First-principles data

According to PBE+D3(BJ), ordered In$_{0.5}$Ga$_{0.5}$Se in P6$_{3}$mc has an elastic constant C13 of 10.58 GPa, an elastic constant C33 of 37.45 GPa and an elastic constant C44 of 8.80 GPa. When CeO2 (Fm-3m) is measured, the density is 7.2 g/cm³ (theoretical (fully dense)). At the LDA level, CeO$_{2}$ (ceria) in I4$_{1}$/amd shows a lattice constant a of 4.233 Å, a lattice constant c of 11.62 Å, a density of 5.491 g/cm³, a mean distance to the nearest neighbour of 2.209 Å and a shortest distance from Ce to another atom of 2.209 Å. At the LDA level, InI (indium(I) iodide) in Pm$\bar{3}$m shows a Poisson's ratio (Hill average) of 0.340, a longitudinal speed of sound in a polycrystal of 2.584 km/s, a transverse speed of sound in a polycrystal of 1.272 km/s and an elastic Debye temperature of 132.6 K. According to MACE-MPA-0+D3(BJ) (machine-learned potential), Hf2TiSnS8 in Cm has a volume of 21.0 Å³/atom. As measured, unstrained GeTe (rhombohedral, R3m) has a highest zone-centre phonon of 122 cm⁻¹ (A1 mode, Raman). According to PET-MAD-S 1.6 (machine-learned potential), rhombohedral germanium telluride (uniaxial strain ∥ [11$\bar{2}$0]: +0.5%) (remark: without LO-TO splitting) has a highest zone-center phonon of 148 cm-1. At the GGA-PBE level, WMo$_{2}$VTe$_{8}$ in Pm (biaxially strained by +1% in the (001) plane) shows a density of states within about 0.4 eV of the Fermi level of 0.367 states/eV per atom. At the LDA level, ordered Sn$_{0.5}$Si$_{0.5}$O$_{2}$ in C2/m (biaxially strained by -1% in the (100) plane) (remark: doubtful) shows a hole mass (harmonic mean over directions) of 2.472 m_e. At the MACE-MPA-0 (machine-learned potential) level, CaAl$_{2}$HfO$_{6}$ in P4/mmm (remark: without LO-TO splitting) shows a highest zone-center phonon of 821 cm-1. As measured, unstrained ZnS (zincblende, F-43m) has a band gap of 3.7 eV (300 K). According to HSE06@PBE, 10H-ZnS in P63mc (+1.5% biaxial strain in the (0001) plane) has a theoretical smallest direct gap of 3.225 eV. According to Vashishta (force field), high cristobalite (silica) (uniaxial strain ∥ [001]: +1.2%) has an energy relative to the unstrained cell of 0.366 meV/atom and a uniaxial stress, positive in tension of 0.563 GPa. At the LDA level, polar orthorhombic zirconia (biaxially strained by -0.5% in the (001) plane) shows an energy relative to the unstrained cell of 0.827 meV/atom and a mean in-plane stress, positive in tension of -2.440 GPa. According to PET-OMAD-S (machine-learned potential), TiSSe in P$\bar{3}$m1 (remark: doubtful: it includes the strain energy of another functional's geometry) has a formation energy of -1.11 eV/atom.